O6Sn2Zr (#65) (temperature: 300) was studied in r2SCAN, where its lattice thermal conductivity along the c axis at 300 K (BTE, r2SCAN) equals 32.67 W m-1 K-1.
A (1 1 0) slab of C6K5N6Re (#12) was studied in r2SCAN+rVV10, where its surface energy per unit area equals 0.46 J/m².
Within r2SCAN+rVV10, As2InSe6 (#15) is found to have a mean atomic volume of 30.6 Å3/atom.
Within PBEsol, MoRe4Si3 (#140) is found to have an enthalpy of formation of -0.21 eV atom⁻¹.
Al2Mg2S5 (#164) (temperature: 300) was studied in Boltzmann equation in the hybrid HSE06+D3, where its average lattice thermal conductivity at 300 K from the Boltzmann transport equation (HSE06) equals 11.88 W m-1 K-1, its LTC in the most thermally resistive direction at 300 K from the phonon Boltzmann equation at the HSE06 level equals 2.18 W m-1 K-1, its ratio of largest to smallest principal lattice thermal conductivity at 300 K from the phonon Boltzmann equation at the HSE06 level equals 7.68, its mean frequency-normalised phonon linewidth at 300 K from HSE06 Boltzmann transport equals 1.20 % and its ratio of coherences' conductivity κ_C to total lattice thermal conductivity at 300 K (Boltzmann equation, HSE06) equals 2.00 %.
Se2TeZn3 (#44) was studied in HSE06, where its calculated electronic band gap equals 2.06 eV.
Within r2SCAN+U, Cu3Nb2O12Ti2 (#201) is found to have a largest site-resolved magnetic moment of 0.69 μ_B, a saturation magnetic polarisation J_s of 0.00 T and an energy by which FM order is favored over the best competing order of -4 meV per magnetic atom.
Within r2SCAN, Ca3O2Sn (#194) is found to have a density of 4.07 g/cm3, an energy above the convex hull of competing phases of 130 meV per atom, a crystal binding energy relative to isolated atoms of 4.80 eV atom⁻¹ and a total DOS at the Fermi energy of 0.13 per eV per atom.